compound	space group	functional	remark	hole mass (harmonic mean over directions) [m_e]
Cu₂CdSiSe₂Te₂	C2, monoclinic	MGGAC	-	0.354
strontium scandium silver selenide (SrScAgSe₃)	Cmcm, orthorhombic	r2SCAN	-	0.434
Au₂AlBSe₄	I-4, tetragonal	LDA	doubtful: the gap is so narrow that the bands may be inverted	0.125
cesium sodium lanthanum bromide (CsNa₂LaBr₆)	R3, rhombohedral	LDA+SOC	doubtful	1.937